Simulation summary

hybrid DFT (HSE06) predicts that a (110) slab of B2 ScCo (8.7 Å thick) has a largest spin moment on one atom of 1.647 μB.
PBEsol+SOC gives MnRhCl6 in #5 a largest spin moment on one atom of 3.680 μB and a largest orbital moment on one atom, in size of 0.008 μB.
DFT (r2SCAN) gives a (100) slab of SrFeB in #129 (3.7 Å thick) (remark: doubtful) a largest spin moment on one atom of 1.952 μB.
HSE12s predicts that V2Sn2S3Se5 in Cm has a largest spin moment on one atom of 1.663 μB.
DFT (r2SCAN) predicts that Ruddlesden-Popper SrGd2Al2O7 has a largest spin moment on one atom of 6.920 μB.
r2SCANh gives a neutral missing yttrium atom in InYAl2N4 in #156 (+3% biaxial epitaxial strain on (0001) (ordered-phase indexing), 32-atom simulation cell) a largest spin moment on one atom of 0.540 μB.
HSEsol gives BaCaMn2O5 in P4/mmm (remark: not the ground state) a largest spin moment on one atom of 3.452 μB.
r2SCAN+D3(BJ)-ATM gives Rb2VF2Cl4 in #12 a largest spin moment on one atom of 0.799 μB.
MS0 predicts that Pu2O2S (plutonium(III) oxysulfide) in #164 has a largest spin moment on one atom of 5.002 μB.
HSE12s predicts that NpO2F2 in R-3m has a largest spin moment on one atom of 1.134 μB.
SCAN+rVV10 gives a neutral Ag-on-Cu antisite in AgCu2BiF8 in I422 (24-atom cell) a largest spin moment on one atom of 0.771 μB.
DFT (r2SCAN) gives β-triuranium octoxide a largest spin moment on one atom of 0.877 μB.